Calculated properties

[DFT-r2SCAN] a regular Al-O bond near the interface of Al2O3 on As-terminated In0.5Ga0.5As(001), 1.0 Å into the amorphous Al2O3 from interface 1, the upper As-terminated (001) face of In0.5Ga0.5As against Al2O3, total charge 0, reaction: Al-O + H2 → Al-H + H-O (remark: one path at one site in one model; the bonds that change differ from those named; not checked against measurements): initial-state energy, EIS, with the lone neutral site and H2 in the gas phase as the energy zero = 0.11 eV, ETS − E(site⁰) − E(H2, gas) = 2.33 eV, FS energy referenced to the separated reactants, neutral site and gas-phase H2 = 2.05 eV
[RPBE] regular In-O bond near the a-HfO2/a-In3GaZn2O8 interface, 2.3 Å into the amorphous In3GaZn2O8 from interface 1, total charge 0, reaction: In-O + H2 → In-H + H-O (remark: one path at one site in one model; the bonds that change differ from those named; not checked against measurements): initial-state energy, EIS, with the lone neutral site and H2 in the gas phase as the energy zero = 0.92 eV, ETS − E(site⁰) − E(H2, gas) = 2.05 eV, FS energy referenced to the separated reactants, neutral site and gas-phase H2 = 1.46 eV
[DFT-HSE06] regular Ga-O bond near the a-Al2O3/a-In3GaZn2O8 interface, 0.4 Å into the amorphous Al2O3 from interface 1, total charge 0, reaction: Ga-O + H2 → Ga-H + H-O (remark: one path at one site in one model; not checked against measurements): initial-state energy, EIS, with the lone neutral site and H2 in the gas phase as the energy zero = 0.39 eV, ETS − E(site⁰) − E(H2, gas) = 1.78 eV, FS energy referenced to the separated reactants, neutral site and gas-phase H2 = 1.53 eV
[DFT-HSE06] regular Si-O bond near the interface of SiO2 on the polar faces of 4H-SiC, 0.1 Å into the amorphous SiO2 from interface 1, the Si face, (0001), of 4H-SiC against SiO2, total charge 0, reaction: Si-O + H2 → Si-H + H-O (remark: one path at one site in one model; the reactants have a lower arrangement; not checked against measurements): initial-state energy, EIS, with the lone neutral site and H2 in the gas phase as the energy zero = 1.28 eV
[RPBE] regular Ga-O bond near the a-HfO2/a-InGa3Zn2O8 interface, 2.2 Å into the amorphous InGa3Zn2O8 from interface 1, total charge 0, reaction: Ga-O + H2 → Ga-H + H-O (remark: one path at one site in one model; the bonds that change differ from those named; not checked against measurements): initial-state energy, EIS, with the lone neutral site and H2 in the gas phase as the energy zero = 0.86 eV, ETS − E(site⁰) − E(H2, gas) = 2.27 eV, FS energy referenced to the separated reactants, neutral site and gas-phase H2 = 0.95 eV
[r2SCAN+rVV10] an O vacancy near the interface of Si4O5N2 on Si(001), 0.8 Å into the amorphous Si4O5N2 from interface 1, total charge 0, reaction: among the atoms of Si-Si + H2, a step that breaks H-H and forms Si-H and Si-H (remark: one path at one site in one model; not checked against measurements): initial-state energy, EIS, with the lone neutral site and H2 in the gas phase as the energy zero = 0.29 eV, FS energy referenced to the separated reactants, neutral site and gas-phase H2 = -1.70 eV
[DFT-HSE06] oxygen vacancy (V_O) close to the interface between amorphous Al2O3 and amorphous InGaZn4O7, 1.4 Å into the amorphous InGaZn4O7 from interface 2, total charge 0, reaction: the O vacancy + H2 → 2 H on its cations (remark: one path at one site in one model; the reactants have a lower arrangement; not checked against measurements): initial-state energy, EIS, with the lone neutral site and H2 in the gas phase as the energy zero = 0.98 eV
[DFT-r2SCAN] oxygen vacancy (V_O) close to the interface between amorphous HfO2 and amorphous SiO2, 0.8 Å into the amorphous SiO2 from interface 1, total charge 0, reaction: the O vacancy + H2 → 2 H on its cations (remark: one path at one site in one model; the bonds that change differ from those named; may include a change elsewhere in the stack; not checked against measurements): initial-state energy, EIS, with the lone neutral site and H2 in the gas phase as the energy zero = 0.02 eV, ETS − E(site⁰) − E(H2, gas) = 2.72 eV, FS energy referenced to the separated reactants, neutral site and gas-phase H2 = 0.84 eV
[r2SCAN+rVV10] near-interface V_S, amorphous HfO2 on 1L MoS2, 1.5 Å into the monolayer MoS2 from interface 1, total charge 0, reaction: the S vacancy + H2 → 2 H on its cations (remark: one path at one site in one model; not checked against measurements): initial-state energy, EIS, with the lone neutral site and H2 in the gas phase as the energy zero = 0.14 eV, FS energy referenced to the separated reactants, neutral site and gas-phase H2 = -0.29 eV
[DFT-r2SCAN] a regular Si-O bond near the interface of SiO2 on Si0.5Ge0.5(001) strained to Si, 0.6 Å into the Si0.5Ge0.5 from interface 1, total charge 0, reaction: Si-O + H2 → Si-H + H-O (remark: one path at one site in one model; the reactants have a lower arrangement; not checked against measurements): initial-state energy, EIS, with the lone neutral site and H2 in the gas phase as the energy zero = 0.23 eV
[RPBE] oxygen vacancy (V_O) close to the interface between amorphous HfO2 and amorphous InGaZnO4, 2.0 Å into the amorphous InGaZnO4 from interface 2, total charge 0, reaction: the O vacancy + H2 → 2 H on its cations (remark: one path at one site in one model; not checked against measurements): initial-state energy, EIS, with the lone neutral site and H2 in the gas phase as the energy zero = 0.91 eV, ETS − E(site⁰) − E(H2, gas) = 1.81 eV, FS energy referenced to the separated reactants, neutral site and gas-phase H2 = 0.87 eV
[r2SCAN+rVV10] regular Si-O bond near the interface of nitrided SiO2 on Si(001), 0.9 Å into the amorphous SiO2 from interface 1, total charge 0, reaction: among the atoms of Si-O + H2, a step that breaks H-H and forms Si-H and O-H (remark: one path at one site in one model; not checked against measurements): initial-state energy, EIS, with the lone neutral site and H2 in the gas phase as the energy zero = -0.10 eV, FS energy referenced to the separated reactants, neutral site and gas-phase H2 = 2.22 eV
[RPBE] regular Zn-O bond near the a-SiO2/a-InGaZnO4 interface, 0.6 Å into the amorphous SiO2 from interface 1, total charge 0, reaction: Zn-O + H2 → Zn-H + H-O (remark: one path at one site in one model; not checked against measurements): initial-state energy, EIS, with the lone neutral site and H2 in the gas phase as the energy zero = 0.09 eV, ETS − E(site⁰) − E(H2, gas) = 2.71 eV, FS energy referenced to the separated reactants, neutral site and gas-phase H2 = 2.49 eV
[HISS] regular B-N bond near the interface of h-BN on monolayer WSe2, 1.9 Å into the h-BN from interface 1, total charge 0, reaction: among the atoms of B-N + H2, a step that breaks H-H and forms B-H and N-H (remark: one path at one site in one model; may include a change elsewhere in the stack; not checked against measurements): initial-state energy, EIS, with the lone neutral site and H2 in the gas phase as the energy zero = 1.42 eV, FS energy referenced to the separated reactants, neutral site and gas-phase H2 = 2.73 eV
[HSE06+D3(BJ)] regular Hf-O bond near the interface of amorphous HfO2 on monolayer WS2, 2.2 Å into the amorphous HfO2 from interface 1, total charge 0, reaction: Hf-O + H2 → Hf-H + H-O (remark: one path at one site in one model; not checked against measurements): initial-state energy, EIS, with the lone neutral site and H2 in the gas phase as the energy zero = 0.31 eV, ETS − E(site⁰) − E(H2, gas) = 0.96 eV, FS energy referenced to the separated reactants, neutral site and gas-phase H2 = 0.73 eV
[r2SCAN+rVV10] near-interface V_S, amorphous SiO2 on 1L MoS2, 1.5 Å into the monolayer MoS2 from interface 1, total charge 0, reaction: the S vacancy + H2 → 2 H on its cations (remark: one path at one site in one model; not checked against measurements): initial-state energy, EIS, with the lone neutral site and H2 in the gas phase as the energy zero = -0.10 eV, FS energy referenced to the separated reactants, neutral site and gas-phase H2 = -0.27 eV
[r2SCAN+rVV10] oxygen vacancy (V_O) close to the interface between amorphous HfO2 and amorphous Al2O3, 0.9 Å into the amorphous HfO2 from interface 1, total charge 0, reaction: among the atoms of the O vacancy + H2, a step that breaks Hf-H, Hf-H and Al-H and forms Hf-H, Hf-H and Al-H (remark: one path at one site in one model; not checked against measurements): initial-state energy, EIS, with the lone neutral site and H2 in the gas phase as the energy zero = -0.99 eV, FS energy referenced to the separated reactants, neutral site and gas-phase H2 = -0.99 eV
[r2SCAN+rVV10] oxygen vacancy (V_O) close to the interface between amorphous Al2O3 and amorphous InGa3Zn2O8, 6.7 Å into the amorphous InGa3Zn2O8 from interface 2, total charge 0, reaction: the O vacancy + H2 → 2 H on its cations (remark: one path at one site in one model; not checked against measurements): initial-state energy, EIS, with the lone neutral site and H2 in the gas phase as the energy zero = 0.39 eV, ETS − E(site⁰) − E(H2, gas) = 1.53 eV, FS energy referenced to the separated reactants, neutral site and gas-phase H2 = 0.71 eV
[HISS] a regular Ga-O bond near the interface of amorphous Al2O3 on amorphous InGaZnO4, 2.3 Å into the amorphous InGaZnO4 from interface 1, total charge 0, reaction: among the atoms of Ga-O + H2, a step that breaks Ga-O, In-O, In-O, In-O, Zn-O, Zn-O, Zn-O, O-Al and H-H and forms In-O, In-O, Zn-O, Zn-H, Zn-O, O-H and O-Al (remark: one path at one site in one model; may include a change elsewhere in the stack; not checked against measurements): initial-state energy, EIS, with the lone neutral site and H2 in the gas phase as the energy zero = 0.49 eV, FS energy referenced to the separated reactants, neutral site and gas-phase H2 = 0.89 eV
[r2SCAN+rVV10] near-interface oxygen vacancy in the Al2O3/Ga-terminated GaAs(001) stack, 0.1 Å into the amorphous Al2O3 from interface 1, the upper cation-terminated (001) face of GaAs against Al2O3, total charge 0, reaction: the O vacancy + H2 → 2 H on its cations (remark: one path at one site in one model; not checked against measurements): initial-state energy, EIS, with the lone neutral site and H2 in the gas phase as the energy zero = 0.43 eV, ETS − E(site⁰) − E(H2, gas) = 0.72 eV, FS energy referenced to the separated reactants, neutral site and gas-phase H2 = -0.64 eV
[HISS] regular Ga-O bond near the a-HfO2/a-InGaZn4O7 interface, 2.1 Å into the amorphous InGaZn4O7 from interface 1, total charge 0, reaction: Ga-O + H2 → Ga-H + H-O (remark: one path at one site in one model; not checked against measurements): initial-state energy, EIS, with the lone neutral site and H2 in the gas phase as the energy zero = 1.09 eV, ETS − E(site⁰) − E(H2, gas) = 1.44 eV
[DFT-HSE06] O vacancy near the interface of HfO2/SiO2 on Si(001), 1.1 Å into the amorphous HfO2 from interface 2, the first interface of SiO2 with HfO2, total charge 0, reaction: the O vacancy + H2 → 2 H on its cations (remark: one path at one site in one model; the start was held apart, and is no minimum; the H2 is bound to the site; not checked against measurements): initial-state energy, EIS, with the lone neutral site and H2 in the gas phase as the energy zero = 0.82 eV
[HISS] oxygen vacancy (V_O) close to the interface between amorphous ZrO2 and amorphous SiO2, 5.4 Å into the amorphous SiO2 from interface 1, total charge 0, reaction: Si-Si + H2 → Si-H + H-Si (remark: one path at one site in one model; may include a change elsewhere in the stack; not checked against measurements): initial-state energy, EIS, with the lone neutral site and H2 in the gas phase as the energy zero = 0.46 eV, ETS − E(site⁰) − E(H2, gas) = 3.10 eV, FS energy referenced to the separated reactants, neutral site and gas-phase H2 = 0.37 eV
[DFT-HSE06] an O vacancy near the interface of orthorhombic Hf0.5Zr0.5O2(100) on amorphous SiO2, 0.7 Å into the orthorhombic Hf0.5Zr0.5O2 from interface 1, total charge 0, reaction: the O vacancy + H2 → 2 H on its cations (remark: one path at one site in one model; the start was held apart, and is no minimum; the H2 is bound to the site; not checked against measurements): initial-state energy, EIS, with the lone neutral site and H2 in the gas phase as the energy zero = 0.74 eV
[DFT-r2SCAN] oxygen vacancy (V_O) close to the interface between amorphous HfO2 and amorphous In2O3, 1.0 Å into the amorphous HfO2 from interface 1, total charge 0, reaction: the O vacancy + H2 → 2 H on its cations (remark: one path at one site in one model; an end point may not be fully relaxed; may include a change elsewhere in the stack; not checked against measurements): initial-state energy, EIS, with the lone neutral site and H2 in the gas phase as the energy zero = 1.05 eV
[HISS] Al2O3/Si(001) interface with a nearby oxygen vacancy, 0.2 Å into the amorphous Al2O3 from interface 1, the upper (001) face of Si against Al2O3, total charge 0, reaction: among the atoms of the O vacancy + H2, a step that breaks Si-Si, Al-O, O-Al, O-Al and H-H and forms Si-H, Si-H, Si-H and Al-H (remark: one path at one site in one model; not checked against measurements): initial-state energy, EIS, with the lone neutral site and H2 in the gas phase as the energy zero = 0.25 eV, FS energy referenced to the separated reactants, neutral site and gas-phase H2 = 0.86 eV
[r2SCAN+rVV10] an O vacancy near the interface of Al2O3 on Al0.25Ga0.75N(0001), 0.8 Å into the amorphous Al2O3 from interface 1, the Ga face, (0001), of Al0.25Ga0.75N against Al2O3, total charge 0, reaction: the O vacancy + H2 → 2 H on its cations (remark: one path at one site in one model; an end point may not be fully relaxed; not checked against measurements): initial-state energy, EIS, with the lone neutral site and H2 in the gas phase as the energy zero = 0.80 eV